With PBE0+SOC, we obtain for tetragonal HfThCl8 (space group I-4m2, No. 119) (remark: doubtful: it includes the strain energy of another functional's geometry) an energy of mixing from ThCl4 and HfCl4 in the I41/amd structure of 17.13 meV/atom.